First-principles data

Calculations on Ba₂CrO₆Ru [P6₃mc, no. 186] with r²SCAN yield a highest magnetic moment on any atom of 2.40 Bohr magnetons and a saturation magnetic polarisation Js of 0.51 T.